Simulation summary

At the DFT-r2SCAN level, Na3KH2O2Cl2 in Pm, monoclinic (remark: doubtful) shows a directionally averaged hole effective mass (harmonic mean) of 5.284 m₀.
At the mBJ level, In2GaAlSb4 in P-4m2 shows a directionally averaged hole effective mass (harmonic mean) of 0.121 m₀.